Calculated properties

| formula | space group | system | theory | shear modulus μ [GPa] | elastic modulus (E) [GPa] |
|---|---|---|---|---|---|
| AlInS3 | P61, no. 169 | - | r²SCAN | 19 | 47 |
| MoBiO4 | Pna21, no. 33 | - | r2SCAN+U | 51 | 128 |
| Ta20Os7Au3 | Amm2 | - | r²SCAN | 111 | 291 |
| CuNbO3 | C2/m | - | r2SCAN+rVV10 | 26 | 68 |
| RuTi2Zr | F-43m, no. 216 | - | r²SCAN | 45 | 123 |
| Fe3Zr2Si | P63/mmc, no. 194 | - | PBEsol | 100 | 253 |
| Ni8Pd | I4/mmm | - | r²SCAN | 99 | 257 |
| In2MnZnCu2O6 | Pm, no. 6 | - | r2SCAN+U | 35 | 98 |
| ZrNbN3 | R3c | - | r²SCAN | 42 | 120 |
| WCu2S7 | P21, no. 4 | - | r2SCAN+D4 | 11 | 27 |
| Co2Sc | Fd-3m, no. 227 | ISPIN = 1 | r²SCAN | 71.6 | 189 |
| SnMn3Ti3Ge2 | P-62m, no. 189 | - | r²SCAN | 53 | 136 |